{"compound": "lithium niobium osmium oxide Li2NbOsO6", "space_group": "#146", "system": "substitutional Pd on the Li site (PdLi) (site 1 of 2), 1 out of 8", "method": "optB88-vdW", "remark": "doubtful: it includes the strain energy of another functional's geometry", "substitution energy [eV]": 4.56}
{"compound": "lonsdaleite (C)", "system": "substitutional As (AsC), 1 out of 48", "method": "PBE+D3", "remark": "doubtful: it includes the strain energy of another functional's geometry", "substitution energy [eV]": 9.56}
{"compound": "Ta4C3", "space_group": "R3m", "system": "P substituting for C (site 1 of 3), 1 in 12", "method": "PBE", "substitution energy [eV]": 2.01}
{"compound": "antiperovskite Na3OCl", "system": "substitutional S on the Cl site (SCl), 1 out of 8", "method": "PW91", "remark": "doubtful: it includes the strain energy of another functional's geometry", "substitution energy [eV]": 2.40}
{"compound": "GeSi5C6", "space_group": "#156", "system": "substitutional B on the C site (BC) (site 5 of 6), 1 out of 24", "method": "PBEsol", "substitution energy [eV]": 1.98}
{"compound": "ordered Zr0.5Ti0.5N", "space_group": "#166", "system": "substitutional W on the Ti site (WTi), 1 out of 7", "method": "PBEsol", "substitution energy [eV]": 3.23}
{"compound": "ordered Ge0.2Si0.8C", "space_group": "#156", "system": "substitutional Al on the Si site (AlSi) (site 2 of 4), 1 out of 16", "method": "PBE", "substitution energy [eV]": 1.46}
{"compound": "ordered Sn0.375Si0.625", "space_group": "#160", "system": "substitutional Al on the Sn site (AlSn) (site 1 of 3), 1 out of 12", "method": "r2SCAN", "substitution energy [eV]": 0.21}
{"compound": "LiPtGa2 intermetallic", "space_group": "#225", "system": "substitutional Zn on the Ga site (ZnGa), 1 out of 16", "method": "AM05", "remark": "doubtful: it includes the strain energy of another functional's geometry", "substitution energy [eV]": 0.15}
{"compound": "Li", "space_group": "#164", "system": "substitutional Ga (GaLi), 1 out of 72", "method": "PBE", "remark": "doubtful: it includes the strain energy of another functional's geometry", "substitution energy [eV]": -0.80}
{"compound": "Ga5InP2As4", "space_group": "#156", "system": "substitutional Zn on the Ga site (ZnGa) (site 5 of 5), 1 out of 15", "method": "PET-OMat-S (machine-learned potential)", "substitution energy [eV]": 0.42}
{"compound": "stannite SnCdCu2Se4", "system": "substitutional In on the Sn site (InSn), 1 out of 4", "method": "MACE-MPA-0 (machine-learned potential)", "substitution energy [eV]": -0.35}
{"compound": "Hf3CN2", "space_group": "#12", "system": "substitutional P on the C site (PC), 1 out of 5", "method": "PET-OMat-S (machine-learned potential)", "substitution energy [eV]": 1.69}
{"compound": "tantalum molybdenum selenide TaMoSe4", "space_group": "#187", "system": "substitutional Bi on the Ta site (BiTa), 1 out of 4", "method": "PET-OMAD-S (machine-learned potential)", "remark": "doubtful: it includes the strain energy of another functional's geometry", "substitution energy [eV]": 4.11}
{"compound": "Co2ZrSi2", "space_group": "I4/mmm", "system": "Mn substituting for Co, 1 in 10", "method": "PBEsol", "substitution energy [eV]": 0.78}
{"compound": "indium gallium aluminum antimonide InGaAl2Sb4", "space_group": "#1", "system": "substitutional Cd on the In site (CdIn), 1 out of 4", "method": "PBEsol", "substitution energy [eV]": 0.46}